Calculated properties

hydroxylated HfO2 (monoclinic) (-111), 2.3 terminal + 2.3 bridging OH/nm^2, reaction O-H* + O-Hf(OMe)3* → (O)2Hf(OMe)2* + MeOH (later ligand exchange; following O-H* + Hf(OMe)4 → O-Hf(OMe)3* + MeOH; the grafted Hf is bonded to two O of the surface), 1.31 nm² surface cell by transition-state theory on rev-vdW-DF2//r2SCAN+rVV10 (remark: r2SCAN+rVV10 missed its lab check on barriers; the products lie above the transition state) => log10 of the rate constant of crossing the barrier in s⁻¹ (100 °C) -10.7, log10 of the rate constant of crossing the barrier in s⁻¹ (200 °C) -5.9, log10 of the rate constant of crossing the barrier in s⁻¹ (300 °C) -2.8, log10 of the rate constant of crossing the barrier in s⁻¹ (400 °C) -0.6
amorphous SiO2 with 4.1 OH per nm², reaction [C11H19O2]* + Hf(NMe2)4 → NMe2* + [C11H19O2]Hf(NMe2)3* (Hf(NMe2)4 = tetrakis(dimethylamido)hafnium) at a full inhibitor layer of 2,2,6,6-tetramethyl-3,5-heptanedione (enol) (bound by Hthd + OH* → C11H19O2* + H2O; 1.4 per nm²), less one molecule per cell,, 1.45 nm² cell, gas at 10 Pa by transition-state theory on rev-vdW-DF2//r2SCAN+rVV10 (remark: not checked against measurements; from a constrained structure, not a true saddle; one patch of a glass that a learned potential made; the slab has a lower form; with estimated vibrations) => log10 of the rate constant of the reaction from the adsorbed state in s⁻¹ (250 °C) -7.3
Ge1 Ni2 P1 (space group Pbcm), DFT structure at the r2SCAN level, a axis longest and c shortest by r2SCAN with spin–orbit coupling + Boltzmann transport with a constant mean free path (remark: the same calculation in r2SCAN missed its lab check) => ordinary weak-field Hall coefficient at 295 K (negative if electron-like) (field along a) 1.38 ×10⁻¹⁰ m³/C, ordinary weak-field Hall coefficient at 295 K (negative if electron-like) (field along b) 0.570 ×10⁻¹⁰ m³/C, ordinary weak-field Hall coefficient at 295 K (negative if electron-like) (field along c) -1.43 ×10⁻¹⁰ m³/C, ordinary weak-field Hall coefficient at 295 K (negative if electron-like) (averaged over directions) 0.175 ×10⁻¹⁰ m³/C
amorphous In-Ga oxide (In:Ga = 2:1), Ga atom (bonded to 4 O; 3.76 Å from the defect) at interstitial H (charge +1; as a hydroxyl; nearest metals Ga at 2.4 Å, In at 2.7 Å, Ga at 2.8 Å, Ga at 3.0 Å and In at 3.2 Å) by LAK on r2SCAN geometries (remark: such values missed their lab check; a learned potential made the glass) => quadrupole coupling C_Q of ⁷¹Ga 16.8 MHz
amorphous ternary oxide containing gallium and zinc in a mole ratio of 2 to 1, Ga atom (bonded to 4 O; 3.86 Å from the defect) at an O vacancy holding two H (charge 0; as two H on metals; the missing O was bonded to 3 Ga; nearest metals Ga at 1.9 Å, Ga at 2.0 Å, Ga at 2.4 Å, Ga at 3.3 Å and Ga at 3.4 Å) by DFT-r2SCAN (remark: such values missed their lab check; a learned potential made the glass) => quadrupole coupling C_Q of ⁷¹Ga -27.7 MHz, field-gradient asymmetry η 0.20
amorphous indium gallium zinc oxide with an atomic ratio of In:Ga:Zn = 2:2:1, In atom (bonded to 6 O at 2.07 to 2.44 Å), sample 4, generated by quenching, no defect introduced by DFT-r2SCAN (remark: such values missed their lab check, which had only other elements; a learned potential made the glass) => quadrupole coupling C_Q of ¹¹⁵In 376 MHz, field-gradient asymmetry η 0.18
polar dissociation of an isolated SiCl(NH3) molecule to Si(NH3)⁺ and Cl⁻ by electron impact by PBE0-D3(BJ)//ωB97X-D3(BJ) (remark: not checked against measurements) => thermochemical threshold energy at 0 K 7.29 eV
gas-phase electron-impact dissociative ionization e + IrF(NH2) → Ir(NH2)⁺ + F + 2e by CCSD(T)//ωB97X-D3(BJ) (remark: not checked against measurements; a ground state's spin is unsure) => thermochemical threshold energy at 0 K 12.89 eV
gas-phase dissociative ionization e⁻ + SnMe2(iPr) → SnMe(iPr)⁺ + CH3 + 2 e⁻ by r2SCAN-D4//ωB97X-D3(BJ) (remark: not checked against measurements) => thermochemical threshold energy at 0 K 8.80 eV
gas-phase dissociative electron attachment e⁻ + AlCl2(OEt) → AlCl(OEt)⁻ + Cl by CCSD(T)//ωB97X-D3(BJ) (remark: not checked against measurements) => thermochemical threshold energy at 0 K 3.05 eV
Ru(CH3C(O)CHC(CH2)O)(acac)2 adsorbed on Ru(10-11), acac: acetylacetonate by optB88-vdW//rev-vdW-DF2 (remark: the same calculation in rev-vdW-DF2 missed its lab check; close to its periodic image, so may depend on the cell's size) => formation energy (against Ru(s), CH4(g), H2O(g) and H2(g)) 11.04 eV
a-InGaZnO4 (cooling rate 3 K/ps), O atom (bonded to 2 In and 1 Ga at 1.85 to 2.16 Å), sample 2, generated by quenching, no defect introduced by HSE06 on r2SCAN geometries (remark: such values missed their lab check; a learned potential made the glass) => quadrupole coupling C_Q of ¹⁷O -3.96 MHz
Ni2Si (dinickel silicide) (space group Pnma), Ni monovacancy by r2SCAN + transition-state theory with r2SCAN vibrations (remark: this method missed its lab check on diffusion in compounds) => log10 of the defect's own diffusion coefficient in cm²/s at 300 °C (along c) -11.8
lone calcium (Ca) atom on free-standing monolayer hexagonal BN with a single B vacancy whose 3 surrounding atoms are O-substituted by rev-vdW-DF2 on r2SCAN+rVV10 geometries (remark: not checked against measurements) => barrier to pass through the sheet from where it lands 2.70 eV
W adatom on Si/W-terminated W5Si3-type W5Si3(101), unreconstructed surface by DFT-PBEsol (remark: not checked against measurements; its lowest form is W on Si's site plus Si adatom; another, rearranged cut of this plane is lower; this ideal face wouldn't be stable in equilibrium) => effective formation energy (against the bulk, stoichiometric crystal at 300 °C) 0.87 eV
GaS (monolayer, freestanding) with O2 in place of one sulfur atom by r2SCAN+rVV10 (remark: an unsure charge correction; such values missed their lab check) => transition level above valence band (-1/-2) 3.67 eV, transition level below conduction band (-1/-2) -0.86 eV, transition level relative to the vacuum level (-1/-2) -2.83 eV
clean W(110), reaction Ta(NtBu)(NMe2)3 → C10H26N4Ta* + H* (by C-H scission; Ta(NtBu)(NMe2)3 = (tert-butylimido)tris(dimethylamido)tantalum), 1.13 nm² supercell by rev-vdW-DF2//r2SCAN+rVV10 (remark: not checked against measurements) => reaction energy (from the separated reactants to the adsorbed products, with the surface annealed) -5.08 eV
self-trapped holes (a peroxide at charge +2) in amorphous In-Ga-Zn oxide (In:Ga:Zn = 4:1:1), on atoms within a few Å of an O site at the top of the valence band, originally bonded to Zn at 1.98 Å, In at 2.05 Å, In at 2.13 Å, Fermi level at the conduction band minimum, against the perfect film by DD-PBE0 (remark: a learned potential made the glass; not checked against measurements, and a related check on crystals missed; a single hole may be bound too weakly; one site in one model) => formation energy (charge +1) 2.35 eV
superlattice built from repeated rutile TiO2/ZrO2 (110) bilayers, 2/2 cation-plane stacking, stress-free, P-1 symmetry, parent rutile axes (a ≤ b) by PBEsol on r2SCAN+rVV10 geometries (remark: this method missed its lab check) => optical permittivity along a 5.54, optical permittivity along b 5.51, optical permittivity along c 6.45
pair of neutral Se and Ta atoms in vacuum, lowest state found, positive when the dipole vector (− to +) points toward Ta by scalar-relativistic r2SCAN => dipole moment (0.35 Å apart) 0.74 D, dipole moment (0.4 Å apart) 2.75 D, dipole moment (0.45 Å apart) -2.16 D, dipole moment (0.5 Å apart) -2.25 D, dipole moment (0.6 Å apart) -0.77 D, dipole moment (0.7 Å apart) -1.19 D
zinc-blende GeSi (space group F-43m), interstitial H, ordered model, charge -1, no free-carrier scattering by HSE06 (partly with r2SCAN force constants) + T-matrix and Boltzmann transport (remark: the same calculation in r2SCAN missed its lab check on dopants that give free carriers; from a small supercell, whose images affect the defect strongly; the real, disordered material conducts heat much less well) => lattice thermal conductivity at 300 K (1e17 defects/cm³) 133 W/(m K), lattice thermal conductivity at 300 K (1e18 defects/cm³) 132 W/(m K), lattice thermal conductivity at 300 K (1e19 defects/cm³) 123 W/(m K), lattice thermal conductivity at 300 K (1e20 defects/cm³) 84.8 W/(m K), lattice thermal conductivity at 300 K (1e21 defects/cm³) 36.9 W/(m K)
H/Si(001)-(2×1), H-covered everywhere but the reaction site, reaction SiH2* → Si* + H2(g) (elimination from an adsorbed fragment; the group's H leaves with one of its own H atoms) bridging the two atoms of one dimer (Si and Si), 2.36 nm² surface cell by HSE06-D3(BJ)//r2SCAN+rVV10 with a ωB97M-V cluster correction (remark: not checked against measurements) => reaction energy (to the separated products) 1.69 eV, reaction energy (to the adsorbed products, before desorption) 1.65 eV, desorption energy of the gaseous product 0.05 eV
splitting of CH2C(C)CH2* into CH2CCH2* and C* on Al-terminated θ-CuAl2(001) by harmonic transition-state theory on RPBE//rev-vdW-DF2 (remark: the saddle has no imaginary mode on a rigid slab; a much lower path may exist) => log10 of the backward rate constant in s⁻¹ (300 °C, per site at unit coverages) 0.2
CuO(acac)/Cu(111) adsorption system, acac: acetylacetonate by RPBE//rev-vdW-DF2 (remark: the same calculation in rev-vdW-DF2 missed its lab check) => formation energy (against Cu(s), CH4(g), H2O(g) and H2(g)) 8.17 eV